Simulation summary

the (11-20) ordered In0.5Ga0.5Sb surface (#156) (4.5 Å thick layer) was studied in HSE06 hybrid DFT, where its valence band maximum below the vacuum level equals 5.45 eV.